formula, space group, method, Fermi-level DOS including spin-orbit effects [per eV per atom]
HfMoZn4, F-43m, r2SCAN, 0.42